amorphous W76Al18Nb6 / DFT (r2SCAN) (remark: a learned potential made the glass; some cells are partly ordered; not converged) / Seebeck coefficient (300 K): -1.6 μV/K
glassy W0.49Ni0.3N0.21 / DFT (r2SCAN) (remark: a learned potential made the glass; not converged) / Seebeck coefficient (300 K): -0.4 μV/K
amorphous W74N21Al5 / DFT (r2SCAN) (remark: a learned potential made the glass; not converged) / Seebeck coefficient (300 K): -4.9 μV/K
melt-quenched amorphous Cu0.64Y0.23Ti0.13 / DFT (r2SCAN) (remark: a learned potential made the glass; not converged) / Seebeck coefficient (300 K): 4.5 μV/K
amorphous Mo80Si20 / DFT (r2SCAN) (remark: a learned potential made the glass; not converged) / Seebeck coefficient (300 K): 0.9 μV/K
amorphous Ti69Al25B6 / DFT (r2SCAN) (remark: a learned potential made the glass; some cells are partly ordered; not converged) / Seebeck coefficient (300 K): 2.9 μV/K
melt-quenched amorphous W0.5Nb0.32Ni0.18 / DFT (r2SCAN) (remark: a learned potential made the glass; some cells are partly ordered; not converged) / Seebeck coefficient (300 K): 0.8 μV/K
amorphous Ni54Ti27Hf19 / DFT (r2SCAN) (remark: a learned potential made the glass; not converged) / Seebeck coefficient (300 K): 3.8 μV/K
melt-quenched amorphous W0.72Ti0.28 / DFT (r2SCAN) (remark: a learned potential made the glass; some cells are partly ordered; not converged) / Seebeck coefficient (300 K): 1.2 μV/K
melt-quenched amorphous W0.64Ta0.24Cu0.12 / DFT (r2SCAN) (remark: a learned potential made the glass; not converged) / Seebeck coefficient (300 K): 3.6 μV/K
amorphous W51Y20Pd17Al12 / DFT (r2SCAN) (remark: a learned potential made the glass; the alloy has partly unmixed; not converged) / Seebeck coefficient (300 K): 1.9 μV/K
melt-quenched amorphous Zr0.5Ti0.31Al0.19 / DFT (r2SCAN) (remark: a learned potential made the glass; not converged) / Seebeck coefficient (300 K): 1.4 μV/K
amorphous W72Y15N13 / DFT (r2SCAN) (remark: a learned potential made the glass; the alloy has partly unmixed; not converged) / Seebeck coefficient (300 K): -1.8 μV/K
amorphous Mo46B34Al20 / DFT (r2SCAN) (remark: a learned potential made the glass; not converged) / Seebeck coefficient (300 K): 1.6 μV/K
melt-quenched amorphous Mo0.72Ti0.16Ta0.12 / DFT (r2SCAN) (remark: a learned potential made the glass; some cells are partly ordered; not converged) / Seebeck coefficient (300 K): 1.3 μV/K
amorphous W67Ni33 / DFT (r2SCAN) (remark: a learned potential made the glass; some cells are partly ordered; not converged) / Seebeck coefficient (300 K): 0.1 μV/K
amorphous Mo61Cu23Al16 / DFT (r2SCAN) (remark: a learned potential made the glass; some cells are partly ordered; not converged) / Seebeck coefficient (300 K): 3.4 μV/K
melt-quenched amorphous Zr–Cu (50 at.% Zr and 50 at.% Cu) / DFT (r2SCAN) (remark: a learned potential made the glass; not converged) / Seebeck coefficient (300 K): 3.8 μV/K
amorphous Cu56Y21Si15Al8 / DFT (r2SCAN) (remark: a learned potential made the glass; not converged) / Seebeck coefficient (300 K): 2.1 μV/K
melt-quenched amorphous Cu0.25Nb0.188Ni0.188Ti0.188Zr0.188 / DFT (r2SCAN) (remark: a learned potential made the glass; not converged) / Seebeck coefficient (300 K): 0.2 μV/K
glassy Ni0.55Si0.14N0.31 / DFT (r2SCAN) (remark: a learned potential made the glass; not converged) / Seebeck coefficient (300 K): 2.7 μV/K
melt-quenched amorphous W0.78Al0.22 / DFT (r2SCAN) (remark: a learned potential made the glass; some cells are partly ordered; not converged) / Seebeck coefficient (300 K): 0.7 μV/K
glassy Ti0.69N0.31 / DFT (r2SCAN) (remark: a learned potential made the glass; some cells are partly ordered; not converged) / Seebeck coefficient (300 K): -0.2 μV/K
melt-quenched amorphous W0.58Ta0.05B0.37 / DFT (r2SCAN) (remark: a learned potential made the glass; not converged) / Seebeck coefficient (300 K): -0.3 μV/K